DFT results

formula, symmetry, functional, result, measured
HfCoSn, "F4̄3m, #216", r²SCAN, crystal density 10.40 g/cm^3; energy relative to competing phases 38 meV/atom; crystal binding energy relative to isolated atoms 5.14 eV/atom; total DOS at the Fermi energy 1.25 per eV per atom, -
TlV6S8, P-3, LDA, crystal density 5.77 g/cm^3; total DOS at the Fermi energy 0.44 per eV per atom, -
BiAs, R3m, r²SCAN+rVV10, crystal density 8.47 g/cm^3; energy relative to competing phases -50 meV/atom; crystal binding energy relative to isolated atoms 2.84 eV/atom; total DOS at the Fermi energy 0.02 per eV per atom, -
Ca₂PCl, "C2/c, #15", r²SCAN+rVV10, crystal density 2.46 g/cm^3; energy relative to competing phases -29 meV/atom; crystal binding energy relative to isolated atoms 4.30 eV/atom, -
LuY₂Pt, "Pnma, #62", r²SCAN, crystal density 8.37 g/cm^3; energy relative to competing phases 30 meV/atom; crystal binding energy relative to isolated atoms 5.32 eV/atom; total DOS at the Fermi energy 0.97 per eV per atom, -
monticellite (calcium magnesium orthosilicate), "Pnma, #62", r²SCAN, crystal density 3.06 g/cm^3; energy relative to competing phases -14 meV/atom; crystal binding energy relative to isolated atoms 6.05 eV/atom, density 3.05 g/cm³ (monticellite)
YMoC, "C2/m, #12", r²SCAN, crystal density 6.35 g/cm^3; energy relative to competing phases 134 meV/atom; crystal binding energy relative to isolated atoms 6.02 eV/atom; total DOS at the Fermi energy 0.66 per eV per atom, -
ThPd, "Pnma, #62", r²SCAN+rVV10, crystal density 11.67 g/cm^3; energy relative to competing phases -30 meV/atom; crystal binding energy relative to isolated atoms 6.15 eV/atom; total DOS at the Fermi energy 0.82 per eV per atom, -
Pt₂CuGa, "P4/mmm, #123", r²SCAN, crystal density 15.56 g/cm^3; crystal binding energy relative to isolated atoms 5.04 eV/atom; total DOS at the Fermi energy 0.19 per eV per atom, -
ScCoGa₅, "P4/mmm, #123", r²SCAN, crystal density 6.81 g/cm^3; energy relative to competing phases -22 meV/atom; crystal binding energy relative to isolated atoms 3.71 eV/atom; total DOS at the Fermi energy 0.29 per eV per atom, -
CaPtAl₄Si₂, "P3̄m1, #164", r²SCAN, crystal density 4.20 g/cm^3; crystal binding energy relative to isolated atoms 4.52 eV/atom; total DOS at the Fermi energy 0.225 per eV per atom, -
Ti₂Hg₂O, "P3̄m1, #164", r²SCAN, crystal density 10.78 g/cm^3; crystal binding energy relative to isolated atoms 3.72 eV/atom; total DOS at the Fermi energy 0.286 per eV per atom, -
BaIr3B2, P6/mmm, r²SCAN, crystal density 14.27 g/cm^3; crystal binding energy relative to isolated atoms 6.38 eV/atom; total DOS at the Fermi energy 0.183 per eV per atom, -
potassium hexafluorobromate(V), "R3̄m, #166", r²SCAN, crystal density 3.20 g/cm^3; crystal binding energy relative to isolated atoms 2.49 eV/atom, -
B1 baria, -, r²SCAN, crystal density 5.98 g/cm^3; energy relative to competing phases -511 meV/atom; crystal binding energy relative to isolated atoms 5.20 eV/atom, "density 6.001 g/cm³ (rock salt, 296 K, X-ray density), cohesive energy 983 kJ/mol, or 5.09 eV per atom (298 K, standard enthalpy of atomisation)"
Li₂Hf₄Tc₃, "I4/mmm, #139", r²SCAN+rVV10, crystal density 10.22 g/cm^3; energy relative to competing phases 68 meV/atom; crystal binding energy relative to isolated atoms 5.83 eV/atom; total DOS at the Fermi energy 0.53 per eV per atom, -